Computed values

Calculations on the reaction O-AlEt2* + H2O → O-AlEt(OH)* + C2H6 (co-reactant's ligand exchange; following O-H* + AlEt3 → O-AlEt2* + C2H6; the grafted Al is bonded to one O and one OH of the surface) on hydroxylated (0001) surface of α-Al2O3 with a bridging OH density of 15.3 nm⁻² (1.37 nm² simulation cell) with ωB97M-V//r²SCAN+rVV10 (remark: r2SCAN+rVV10 missed its lab check on barriers) yield an E_a from the adsorbed state of 0.77 eV, a saddle-point energy relative to the separated reactants of 0.13 eV and a reverse barrier from the adsorbed products of 2.17 eV.

Calculations on zinc blende ZnO with Cd on 33.3% of the cation sites (stress-free, one quasi-random Zn32Cd16O48 cell) with r²SCAN+rVV10 yield a cell volume normalised by the number of cation sites of 25.95 Å^3.

Calculations on gaseous ZnCl(NEt2) (name: chloro(diethylamido)zinc) with binary-encounter-Bethe (BEB) theory on Hartree-Fock orbitals with an ωB97M-V threshold (remark: not checked against measurements) yield a total ionisation cross section σ_ion for 8 eV electrons of 0.0192 Å², a total ionisation cross section σ_ion for 10 eV electrons of 0.403 Å², a total ionisation cross section σ_ion for 12 eV electrons of 0.766 Å², a total ionisation cross section σ_ion for 15 eV electrons of 2.41 Å², a total ionisation cross section σ_ion for 20 eV electrons of 6.27 Å² and a total ionisation cross section σ_ion for 30 eV electrons of 12.0 Å².

With optB88-vdW//rev-vdW-DF2, we obtain for the surface reaction CH3C(CH2)CH2* + O* ⟶ CH3C(CH)CH2* + OH* on the Mo(110) slab (remark: the same calculation in rev-vdW-DF2 missed its lab check) an activation energy relative to the separately adsorbed reactants of 1.43 eV.

Calculations on a C atom (in CH3O; bonded to 3 H and O) of reacted MeOH (split into CH3O (on Al) and H (on N)) on pristine AlN(10-10) (coverage 1.08 × 10¹⁴ cm⁻²) with r²SCAN+rVV10 (remark: other products may be lower) yield a shortest C–H bond of 1.09 angstrom, a max. C-H bond distance of 1.10 angstrom, a C-O bond distance of 1.40 angstrom and a height z (z = 0 at the top heavy atom of the adsorbate-free surface) of 2.7 angstrom.

Calculations on the gas-phase dissociation SnH2(PMe3) → SnH2 + PMe3 with r²SCAN-D4//ωB97X-D3(BJ) (remark: not checked against measurements) yield a BDE(0 K) of 1.33 eV.

Calculations on an excess Ru atom in non-crystalline LaAlO3 (charge state +1, E_F at midgap, averaged over the lowest-energy site of each cell) with DD-PBE0 on r²SCAN geometries (remark: not checked against measurements; a learned potential made the glass) yield an E_sol (ref. free Ru atom) of -2.99 eV.

With transition-state theory on r²SCAN+rVV10, we obtain for the reaction Ge2H6(g) → GeH3* + GeH3* (dissociative adsorption; GeH3 goes to the Si atom and GeH3 to the As atom) at the two atoms of one dimer (bare Si and bare As) on otherwise H-covered Si(001)-2×1 (2.36 nm² cell) (remark: this method missed its lab check on barriers) a log10 r (r in s⁻¹ per free site), from the gas phase at 1 Torr and 400 °C of 0.3, a log10 r (r in s⁻¹ per free site), from the gas phase at 1 Torr and 600 °C of 0.8, a log10 r (r in s⁻¹ per free site), from the gas phase at 1 Torr and 800 °C of 1.1, a log10 r (r in s⁻¹ per free site), from the gas phase at 1 Torr and 1000 °C of 1.4, a log10 of the surface reaction rate constant in s⁻¹, starting from the adsorbed state, at 400 °C of 8.4 and a log10 of the surface reaction rate constant in s⁻¹, starting from the adsorbed state, at 600 °C of 9.4.

With B2GP-PLYP-D3(BJ)//ωB97X-D3(BJ), we obtain for the gas-phase dissociative ionization e⁻ + PdCp(allyl) → PdCp + allyl⁺ + 2 e⁻ (remark: not checked against measurements; a structure keeps a stray imaginary mode) an E_th (thermochemical, 0 K) of 11.32 eV.

With LAK on r²SCAN geometries, we obtain for an In atom (bonded to 4 O and 1 H; to 5 O without the defect; 1.95 Å from the defect) at an O vacancy holding one H (charge -1; as H on metal; the missing O was bonded to 3 In and 1 Zn; nearest metals Zn at 1.9 Å, In at 2.2 Å, In at 2.2 Å, In at 2.8 Å and Zn at 3.5 Å) in amorphous In-Ga-Zn-O (In:Ga:Zn = 2:1:1) (remark: such values missed their lab check, which had only other elements; a learned potential made the glass; it may ionize in a larger cell; metals trap two of the electrons, and in HSE06 such forms are almost never as stable as charge +1; the sign means little, as η is near 1) a ¹¹⁵In NMR quadrupolar coupling parameter C_Q of 227 MHz.

With HSE06 on r²SCAN geometries, we obtain for a Ga atom (bonded to 4 O; 3.60 Å from the defect) at an O vacancy holding two H (charge 0; as two H on metals; the missing O was bonded to 2 In, 1 Ga and 1 Zn; nearest metals In at 2.1 Å, Zn at 2.2 Å, Ga at 2.3 Å, In at 2.6 Å and Zn at 3.0 Å) in InGaZnO4 with an amorphous structure (remark: such values missed their lab check; a learned potential made the glass) a ⁷¹Ga QCC (C_Q) of 7.6 MHz.

With HSE06 on r²SCAN geometries, we obtain for a Ga atom (bonded to 4 O; 3.51 Å from the defect) at an O vacancy holding one H (charge -1; as H on metal; the missing O was bonded to 2 In and 1 Ga; nearest metals Ga at 1.7 Å, In at 2.3 Å, In at 2.4 Å, Ga at 3.1 Å and In at 3.2 Å) in a-InGaO (In:Ga = 1:1) (remark: such values missed their lab check; a learned potential made the glass; metals trap two of the electrons, and in HSE06 such forms are almost never as stable as charge +1) a ⁷¹Ga QCC (C_Q) of -20.0 MHz.

Calculations on oxygen vacancy in amorphous indium–gallium–zinc oxide (In:Ga:Zn atomic ratio 3:2:1) (mean of 3 O sites, each with 1 In + 2 Ga nearest neighbours) with HSE06 hybrid DFT (remark: a learned potential made the glass; probably too shallow; leaves out levels buried in the valence band; some of its traps are shallow in r2SCAN, and may ionise in a larger cell) yield an occupied Kohn–Sham defect level relative to the CBM, q = 0 of -1.27 eV.

Calculations on C on O's site next to interstitial H in HfZrO4 (space group Pc) (polar orthorhombic phase, Hf and Zr in alternate (001) planes, charge +3, at a 3-fold site of O, C1 symmetry, local vibrational mode: the 2nd highest of 5, a bend or wag of H across its bond to C) with RPBE at r²SCAN's lattice (remark: the structure may be metastable in r2SCAN) yield a vibrational frequency in the harmonic approximation of 1321 cm^-1.

With optB88-vdW//rev-vdW-DF2, we obtain for the reaction BC* → B* + C* on Si-terminated TaSi2(10-12) (remark: not checked against measurements; the surface itself rearranges) a reaction energy for separately adsorbed reactants and products of 0.49 eV.

Calculations on adsorption structure of CH3F on unterminated cubic TaN(100), distorted (coverage 0.65 per nm², reacted: split into CH3 (on Ta) and F (on Ta), 1 C-F bond opened) with vdW-DF2 (remark: the same calculation in r2SCAN+rVV10 missed its lab check; the thin slab distorts; the surface is metastable, as it has a lower form; other products may be lower) yield an adsorption energy of the reacted state relative to the gas-phase molecule (negative if exothermic) of -3.49 eV.

With ωB97M-V//ωB97X-D3(BJ), we obtain for gaseous BBr2I (name: dibromoiodoborane) a vertical ionization energy of 9.79 eV and an adiabatic ionization energy (AIE) of 9.66 eV.

Calculations on the reaction Si-N + H2O → Si-OH + H-N of one molecule with one Si-N bond in a-SiCN:H with 39 at.% H (modeled as Si36N22C28H54) (for one 1.72 Å Si–N linkage taken as typical, its attacked Si starting with 4 bonds to N and its outgoing N with 3 to Si at 120° and 127° to the linkage, once the molecule has reacted) with r²SCAN+rVV10 (remark: the glass is a bond-switching model; other bonds change too; the attacked bond doesn't fully break) yield a d(Si–N) between the attacked and leaving atoms of 1.85 angstrom, a d(Si–O) between the attacked atom and the O from the molecule of 1.96 angstrom, a distance of the transferred hydrogen atom from the molecule's oxygen atom of 1.98 angstrom and a distance between the leaving N and the transferred H of 1.03 angstrom.

Calculations on Al4Ca (space group I4/mmm) (r2SCAN structure) with PBEsol + Boltzmann transport with a constant mean free path (remark: not checked against measurements) yield an orbital MR (B ⊥ I, Bλ = 100 T nm, three-axis average) of 4.1 %, an orbital MR (B ⊥ I, Bλ = 1000 T nm, three-axis average) of 90 %, a longitudinal Lorentz-force magnetoresistance Δρ/ρ_0 (three-axis mean, B × mean free path = 100 T nm) of 2.3 % and a longitudinal Lorentz-force magnetoresistance Δρ/ρ_0 (three-axis mean, B × mean free path = 1000 T nm) of 30 %.

With B2GP-PLYP-D3(BJ)//ωB97X-D3(BJ), we obtain for dissociative ionization of gaseous PCl2(NCO) by electron impact to give PCl2 + NCO⁺ + 2 e⁻ (remark: not checked against measurements) an E_th (thermochemical, 0 K) of 15.35 eV.

Calculations on gaseous Mo(MeCp)(CO)⁺ (triplet, cation of: carbonyl(methylcyclopentadienyl)molybdenum) with ωB97X-D3(BJ) yield a charge on the Mo atom from Hirshfeld population analysis (HPA) of 0.66 e, a Hirshfeld charge of the methylcyclopentadienyl group of 0.29 e, a total Hirshfeld charge of the carbon monoxide ligand of 0.05 e, a Hirshfeld spin population on the Mo atom of 1.73, a Hirshfeld-partitioned spin population of the methylcyclopentadienide ligand of 0.15 and an integrated spin density on the CO ligand (Hirshfeld partitioning) of 0.12.

With r2SCAN meta-GGA, we obtain for Ar at an interstitial site (Ar_i) in zirconium silicate (ZrSiO4) (space group #141) (remark: the guest may have taken a host atom's site) a shortest Ar–Zr bond length, q = +2 of 2.52 angstrom.

With r²SCAN+rVV10, we obtain for PCl3/hydroxylated anatase TiO2(001), terminal OH density 4.7 nm⁻² (intact molecule, surface coverage 0.78 nm^-2) (remark: the real surface's reconstruction is left out) a net Bader charge of the adsorbate of 0.02 e and a vacuum energy level shift on adsorption of 0.06 eV.

Calculations on interstitial hydrogen at the Σ3 (112)[1-10] symmetric tilt grain boundary in NiAl with the CsCl structure (solute coverage of 1.24 nm⁻²) with DFT (PBEsol) (remark: not checked against measurements) yield an E_seg at the most stable site vs. the same site type in bulk NiAl (negative if bound) of -0.33 eV.